Simulation summary

TcNi in P4/mmm by AM05 (remark: doubtful: the cell and its end members may not have kept one structure) => ΔH_mix from the Fm-3m end members Tc and Ni -2.529 meV per atom